DFT results

Compound; Space group; System; Method; Remark; Extrinsic diffusion activation energy (fixed vacancy concentration) [eV]
cubic IrAl; Pm-3m; niobium diffusion via vacancies, Ir-site substitutional–vacancy pair, vacancy also on the Ir site; RPBE on r2SCAN geometries; "the same calculation in r2SCAN missed its lab check; an upper bound"; 4.41